First-principles data

Compound	Symmetry	System	Method	Remark	Result
AlRh	Pm-3m	vacancy-mediated migration of Cr, on Al's site, paired with a vacancy of Al, rich limits set by the pure elements or spontaneous vacancies, ignoring other compounds	PBEsol on r²SCAN geometries	the same calculation in r2SCAN missed its lab check; diffusion in real samples may be far faster	Rh-rich activation energy for diffusion via equilibrium vacancies 3.08 eV; Al-rich activation energy for diffusion via equilibrium vacancies 5.02 eV
Si2N2O	Cmc21	B on Si's site, net spin 1 μB at charge 0 and 0 μB at charge -1	HSE06 + one-dimensional multiphonon theory	from an extrapolated curve; near or past the s-wave limit, so it only shows fast capture; depends on where the coupling is taken; such values missed their lab check badly, and real capture can be far faster	hole capture cross section by direct multiphonon emission at room temperature for the defect in charge state -1 3e-12 cm²; hole capture cross section by direct multiphonon emission at 150 K for the defect in charge state -1 5.9e-12 cm²; hole capture cross section by direct multiphonon emission at 450 K for the defect in charge state -1 2.2e-12 cm²; C_p (300 K, direct multiphonon capture, defect charge q = -1 before capture) 2.3e-05 cm³/s; E_a of the hole-capture cross-section σ_p(T) around 300 K (initial charge state q = -1) -0.02 eV
A-type La2O3	-	Co at the La position, charge -2, spin 1, about C1 symmetry, nucleus: La with 7 O at 2.33 to 2.99 Å, 3.43 Å from the atom with the most spin, mean of 2 alike	HSE06	hardly checked against measurements for such a metal; the isotropic part lacks core polarization	¹³⁹La A-tensor principal component (smallest in magnitude) -2.54 MHz; middle eigenvalue of the ¹³⁹La hyperfine interaction tensor (ordered by absolute value) -2.72 MHz; eigenvalue of the ¹³⁹La hyperfine interaction tensor with the largest absolute value -3.55 MHz
(0001) surface of α-Al2O3, hydroxylated with 15.3 bridging OH per nm²	-	reaction O-TiCl3* + H2O → O-TiCl2(OH)* + HCl (co-reactant's ligand exchange; following O-H* + TiCl4 → O-TiCl3* + HCl; the grafted Ti is bonded to one O and two OH of the surface), 1.37 nm² cell	transition-state theory on rev-vdW-DF2//r²SCAN+rVV10	r2SCAN+rVV10 missed its lab check on barriers; the products lie above the transition state	log10 of the barrier-crossing rate in s⁻¹ per vacant site from the gas phase at 100 °C and 1 Torr -0.1; log10 of the barrier-crossing rate in s⁻¹ per vacant site from the gas phase at 200 °C and 1 Torr 0.3; log10 of the barrier-crossing rate in s⁻¹ per vacant site from the gas phase at 300 °C and 1 Torr 0.6; log10 of the barrier-crossing rate in s⁻¹ per vacant site from the gas phase at 400 °C and 1 Torr 0.8; log_10 k(100 °C) for barrier crossing by the adsorbed reactant (k in s⁻¹) 0.9; log_10 k(200 °C) for barrier crossing by the adsorbed reactant (k in s⁻¹) 3.2
NbB2	P6/mmm	O at a vacancy trap on the B sublattice, O next to 1 B, including the vacancy's formation, O taken from H2O with release of H2, removed B referred to the pure element	RPBE on rescaled r²SCAN geometries	not checked against measurements; the real crystal is probably full of vacancies, unlike this ideal one	solution energy E_sol excluding zero-point energy 3.68 eV; ZPE-corrected solution energy (ZPE from r2SCAN) 3.47 eV
bare β-Ga2O3 (010) surface	-	surface Ga atom (bonded to 3 O, and to C of the adsorbate; 0.1 Å above the adsorbate-free surface's top heavy atom) beside reacted AlMe2Cl (split into CH3AlCl (on Ga and O) and CH3 (on Ga)), coverage 0.73 per nm²	r²SCAN on r²SCAN+rVV10 geometries	the surface is metastable, as it has a lower form; other products may be lower	ground-state QTAIM charge of Ga 1.67 e; final-state partial charge on Ga from Bader analysis, including the charge of the core hole 2.03 e
fluorinated wurtzite ZnO(10-10), with 11.9 F per nm²	-	surface Zn atom (bonded to 3 F and O, and to Cl of the adsorbate; 1.3 Å below the adsorbate-free surface's top heavy atom) beside intact adsorbed MoO2Cl2, coverage 0.75 per nm²	PBEsol ΔSCF on r²SCAN+rVV10 geometries	its lab check passed, but had no case like this; the surface is metastable, as it has a lower form; partly dissociated, with a bond stretched by over 18%; its calibration, in a metal, may not carry over; at best metastable, as a reacted form is lower; a bond of the surface opens	Zn 2p3/2 binding energy (referenced to the vacuum level of the adsorbate-free surface, calibrated to one measured line) 1027.98 eV
hydrogenated a-SiC containing 42 atom % H (Si40C44H60 supercell)	-	reaction Si-CH3 + H2S → Si-SH + CH4 of one molecule with one Si-CH3 bond, at one 1.86 Å bond picked as typical, with the attacked Si bonded to 4 C, and the leaving C to 3 H and 1 Si at angles of 107°, 113° and 114° to the bond	r²SCAN on r²SCAN+rVV10 geometries	not checked against measurements; the glass is a bond-switching model	encounter complex energy relative to the infinitely separated molecule and glass 0.36 eV